amorphous InGaZnO4 quenched at 3 K/ps, O atom (bonded to 1 In, 1 Ga and 1 Zn; 3.90 Å from the defect) at interstitial H (charge +1; as a hydroxyl; nearest metals Ga at 2.3 Å, Ga at 2.6 Å, In at 2.8 Å, In at 3.1 Å and In at 3.1 Å)
functional: r2SCAN
remark: such values missed their lab check; a learned potential made the glass
¹⁷O quadrupole coupling C_Q (eQV_zz/h): 4.55 MHz
quadrupole asymmetry parameter η: 0.50